First-principles data

InGaZnO4 quenched into the amorphous state at 270 K ps⁻¹, Zn atom (bonded to 4 O; 3.74 Å from the defect) at an O vacancy (charge 0; the missing O was bonded to 1 In and 2 Ga; nearest metals Ga at 1.4 Å, Ga at 1.5 Å, In at 2.3 Å, In at 3.3 Å and In at 3.7 Å)
functional: LAK on r²SCAN geometries
remark: such values missed their lab check; a learned potential made the glass; includes a lasting rearrangement of the glass
C_Q (e²qQ/h) of ⁶⁷Zn: 33.3 MHz

a-In–Ga–Zn–O with cation ratio In:Ga:Zn = 1:4:1, Zn atom (bonded to 4 O at 1.88 to 1.96 Å), sample 1, generated by quenching, no defect introduced
functional: r²SCAN
remark: such values missed their lab check; a learned potential made the glass
C_Q (e²qQ/h) of ⁶⁷Zn: -15.1 MHz
asymmetry parameter η of the electric field gradient tensor: 0.84

amorphous ternary oxide containing indium and zinc in a mole ratio of 1 to 3, Zn atom (bonded to 4 O at 1.99 to 2.03 Å), sample 4, generated by quenching, no defect introduced
functional: HSE06 on r²SCAN geometries
remark: such values missed their lab check; a learned potential made the glass
C_Q (e²qQ/h) of ⁶⁷Zn: -11.2 MHz

a-In–Ga–Zn–O with cation ratio In:Ga:Zn = 1:1:4, Zn atom (bonded to 4 O; 3.21 Å from the defect) at an O vacancy holding two H (charge +2; as one H on metal and a hydroxyl; the missing O was bonded to 1 In and 3 Zn; nearest metals Zn at 1.9 Å, Zn at 2.0 Å, Zn at 2.4 Å, In at 2.6 Å and Ga at 3.1 Å)
functional: r²SCAN
remark: such values missed their lab check; a learned potential made the glass; the sign means little, as η is near 1
C_Q (e²qQ/h) of ⁶⁷Zn: -21.5 MHz
asymmetry parameter η of the electric field gradient tensor: 0.96

a-In–Ga–Zn–O with cation ratio In:Ga:Zn = 1:3:6, Zn atom (bonded to 4 O; 1.94 Å from the defect) at an O vacancy (charge +2; the missing O was bonded to 1 Ga and 3 Zn; nearest metals Zn at 1.9 Å, Zn at 2.4 Å, Ga at 2.8 Å, Zn at 3.0 Å and Zn at 3.1 Å)
functional: LAK on r²SCAN geometries
remark: such values missed their lab check; a learned potential made the glass
C_Q (e²qQ/h) of ⁶⁷Zn: 32.8 MHz